Computed values

compound  space group  case  functional  remark  result
PdAl as a non-crystalline solid  -  from a melt-quench simulation  LDA on PBEsol geometries  a learned potential made the glass  density of states at the Fermi level 0.30 states/(eV atom); energy above the P213 crystal 0.218 eV/atom
rhodium (Rh)  Fm-3m, #225  free-standing 0.66 nm thick (111) film, thickness: 3 atomic layers, adsorbate: N (ordered, top side only), coverage: 8 atoms/nm²  r²SCAN  magnetic here, unlike the bulk, perhaps spuriously; functionals differ widely on its moments; the adsorbed layer is unstable against desorbing as molecules  DOS(E_F) normalised by the number of atoms in the conductor 1.29 states/(eV atom)
cobalt disilicide (CoSi2)  Fm-3m, #225  free-standing 0.61 nm thick (111) film, atomic layers: 6, termination: Si on Co (both surfaces), as-cut outer layer spacing: 0.77 Å, adsorbate: N (ordered, top surface), coverage: 8.2 atoms/nm²  r²SCAN  the adsorbed layer is unstable against desorbing as molecules  DOS(E_F) normalised by the number of atoms in the conductor 0.460 states/(eV atom)
Mo  Im-3m  free-standing 0.73 nm thick (111) film, 8 atomic layers, with 5.8 N atoms/nm² adsorbed in an ordered layer on the top face  RPBE on rescaled r²SCAN geometries  -  DOS(E_F) normalised by the number of atoms in the conductor 0.664 states/(eV atom)
MoP  P-6m2  free-standing 0.8 nm thick (0001) film, 5 atomic layers, both faces Mo-terminated, with 5.5 N atoms/nm² adsorbed in an ordered layer on the top face  RPBE on rescaled r²SCAN geometries  -  DOS(E_F) normalised by the number of atoms in the conductor 0.769 states/(eV atom)
molybdenum disilicide (MoSi2)  I4/mmm, #139  free-standing 0.78 nm thick (001) film, slab of 6 atomic layers cleaved to leave Si 1.29 Å above the underlying Mo plane on each face  PBEsol + non-self-consistent spin-orbit coupling on rescaled r²SCAN geometries  -  density of states at the Fermi level 0.404 states/(eV atom)
NiAl  Pm-3m  free-standing 0.61 nm thick (110) film, 3 atomic layers, with 8.6 H atoms/nm² adsorbed in an ordered layer on the top face  PBEsol on rescaled r²SCAN geometries  -  DOS(E_F) normalised by the number of atoms in the conductor 0.569 states/(eV atom)
Ti  P63/mmc  randomly placed interstitial N atoms, 3.1 per 100 lattice sites  PBEsol  -  density of states at the Fermi level 0.86 states/(eV atom)
Al3Lu  Pm-3m  randomly placed Al vacancies, 5.8 per 100 lattice sites, or 8% of the Al sites  r²SCAN on PBEsol geometries  -  density of states at the Fermi level 0.32 states/(eV atom)
rhodium aluminide (RhAl)  Pm-3m, #221  free-standing 1.05 nm thick (110) film, thickness: 5 atomic layers, adsorbate: H (ordered, top side only), coverage: 8 atoms/nm²  r²SCAN  -  DOS(E_F) normalised by the number of atoms in the conductor 0.281 states/(eV atom)
ScAl  Pm-3m, #221  randomly placed Sc atoms on Al sites, 6.1 defects per 100 lattice sites, i.e. 12% of the Al sublattice  LDA on PBEsol geometries  run without spin, though such a defect may be magnetic  density of states at the Fermi level 0.78 states/(eV atom)
Al3Ni  Pnma  randomly placed Ni vacancies, 6.2 per 100 lattice sites, or 25% of the Ni sites  LDA on PBEsol geometries  -  density of states at the Fermi level 0.31 states/(eV atom)
WC  P-6m2  randomly placed C vacancies, 2.9 per 100 lattice sites, or 6% of the C sites  r²SCAN on PBEsol geometries  -  density of states at the Fermi level 0.19 states/(eV atom)
ruthenium monosilicide (RuSi)  Pm-3m, #221  free-standing 1.24 nm thick (110) film, thickness of 6 atomic planes  RPBE on rescaled r²SCAN geometries  -  density of states at the Fermi level 0.288 states/(eV atom)
Os  P63/mmc  free-standing 1.19 nm thick (10-10) film, 10 atomic layers, both faces Os-terminated and cut 0.79 Å above the next layer  r²SCAN  magnetic here, unlike the bulk, perhaps spuriously; functionals differ widely on its moments  density of states at the Fermi level 0.799 states/(eV atom)
Rh2Si  Pnma, #62  randomly placed Si atoms on Rh sites, 6.2 defects per 100 lattice sites, i.e. 9% of the Rh sublattice  LDA on PBEsol geometries  the perfect host distorts too  density of states at the Fermi level 0.53 states/(eV atom)
Cu3Al  Pmmn, #59  randomly placed Cu vacancies, 6.2 defects per 100 lattice sites, i.e. 8% of the Cu sublattice  r²SCAN on PBEsol geometries  a cell changed shape, which a film might not allow  density of states at the Fermi level 0.26 states/(eV atom)
copper (Cu)  Fm-3m, #225  free-standing 1.02 nm diameter [110] nanowire, 18 atoms per period  r²SCAN  -  density of states at the Fermi level 0.283 states/(eV atom)
PdSi  Pnma  antisite disorder, long-range order parameter 0.75, where 1 is ordered and 0 random  PBEsol  a cell changed shape, which a film might not allow  density of states at the Fermi level 0.30 states/(eV atom); excess energy per atom over the defect-free crystal 0.148 eV/atom
NiSi  Pnma  randomly placed Ge atoms on Si sites, 3.1 per 100 lattice sites, or 6% of the Si sites  LDA on PBEsol geometries  -  density of states at the Fermi level 0.27 states/(eV atom)
Ru65C35 as a non-crystalline solid  -  from a melt-quench simulation  r²SCAN on PBEsol geometries  some light atoms bonded to each other; not fully relaxed; a learned potential made the glass  density of states at the Fermi level 0.72 states/(eV atom)
W2N as a non-crystalline solid  -  from a melt-quench simulation  PBEsol  a learned potential made the glass  density of states at the Fermi level 0.50 states/(eV atom); energy above the I41/amd crystal 0.193 eV/atom
tungsten (W)  Im-3m, #229  free-standing 0.67 nm thick (110) film, thickness: 3 atomic layers, adsorbate: N (ordered, top side only), coverage: 7 atoms/nm²  RPBE on rescaled r²SCAN geometries  -  DOS(E_F) normalised by the number of atoms in the conductor 0.684 states/(eV atom)
Ir  Fm-3m  free-standing 1.11 nm thick (111) film, 5 atomic layers, with 7.8 F atoms/nm² adsorbed in an ordered layer on the top face  PBEsol + non-self-consistent spin-orbit coupling on rescaled r²SCAN geometries  -  DOS(E_F) normalised by the number of atoms in the conductor 1.18 states/(eV atom)